First-principles data

Formula	Symmetry	System	Theory	Result
CsGa4O(OH)3F8	Pm	-	r2SCAN meta-GGA	shear modulus μ 55 GPa; tensile modulus 137 GPa
Ni3Ce	R-3m	-	r2SCAN+rVV10	shear modulus μ 55 GPa; tensile modulus 147 GPa
SrAl2S4 (strontium thioaluminate)	Fddd	-	r2SCAN+U, at the ground state's structure	predicted Ce³⁺ 5d level position below the host CBM 1.70 eV
TaFeSi2	Pbam	(121) surface	r2SCAN meta-GGA	electron work function 4.53 eV